First-principles data

- MgBeCd2Te4 in P1: DFT-r2SCAN cell parameter a 4.430 angstrom, b-axis lattice constant 7.720 angstrom, lattice constant c 7.785 angstrom
- ordered Ta0.8125Nb0.1875 in #38: DFT-r2SCAN cell parameter a 6.610 angstrom, b-axis lattice constant 9.352 angstrom, lattice constant c 9.353 angstrom
- Mn3 N2 in #123, substitutional Cu impurity at the Mn site (5-fold site), site fraction 1/24: DFT-r2SCAN cell parameter a 2.954 angstrom, lattice constant c 12.08 angstrom, volume change per atom -0.360 %
- Mo7 Pt3 W2 in #6, substitutional Hf impurity at the Mo site (site 3 of 4), site fraction 1/14: DFT-PBEsol cell parameter a 5.607 angstrom, b-axis lattice constant 3.910 angstrom, lattice constant c 8.912 angstrom, mean dopant–neighbour distance over the 12 closest atoms 2.856 angstrom, volume change per atom 1.463 %
- Hf1 N1 Zr2 in #36: DFT-r2SCAN cell parameter a 3.237 angstrom, b-axis lattice constant 17.01 angstrom, lattice constant c 5.202 angstrom, ρ_calc 8.693 g/cm³, mean nearest-neighbour distance 2.244 angstrom, shortest interatomic distance d_min 2.200 angstrom
- Br1 La1 O1 in #129: DFT-r2SCAN cell parameter a 4.138 angstrom, lattice constant c 7.639 angstrom, ρ_calc 5.961 g/cm³, mean nearest-neighbour distance 2.695 angstrom, shortest interatomic distance d_min 2.392 angstrom [lab value: a = 4.159 Å (PbFCl type), density = 6.11 g/cm³ (PbFCl type, X-ray density from lattice constants, X-ray diffraction)]
- ordered Ba0.5Ca0.5Au in #225: DFT-r2SCAN cell parameter a 7.656 angstrom, ρ_calc 8.458 g/cm³, mean nearest-neighbour distance 3.315 angstrom, shortest interatomic distance d_min 3.315 angstrom
- α-As2Te3 in #12: r2SCAN+rVV10 cell parameter a 14.65 angstrom, b-axis lattice constant 4.019 angstrom, lattice constant c 9.999 angstrom [lab value: a = 14.4 Å (300 K, on the paper's own axes)]
- Mo1 N1 Ta1 in #129, substitutional Li impurity at the Mo site, doped with 25% lithium: DFT-r2SCAN cell parameter a 3.064 angstrom, lattice constant c 7.719 angstrom, ⟨dNN⟩ at the dopant site 2.039 angstrom, volume change per atom -2.058 %
- Gd2 O3 in #206, substitutional Zr impurity at the Gd site (site 1 of 2), site fraction 1/16: DFT-PBEsol cell parameter a 10.69 angstrom, mean dopant–neighbour distance over the 6 closest atoms 2.130 angstrom, volume change per atom -0.961 %
- Au1 Ga2 Mg2 in #12, substitutional Hg impurity at the Au site, site fraction 1/6: DFT-r2SCAN cell parameter a 9.929 angstrom, b-axis lattice constant 3.624 angstrom, lattice constant c 11.18 angstrom, mean dopant–neighbour distance over the 9 closest atoms 2.867 angstrom, volume change per atom 1.037 %
- O6 Sc3 V1 in #148, substitutional Ti impurity at the vanadium site (site 2 of 2), site fraction 1/4: DFT-r2SCAN cell parameter a 8.825 angstrom, lattice constant c 10.24 angstrom, mean dopant–neighbour distance over the 6 closest atoms 1.973 angstrom, volume change per atom 0.400 %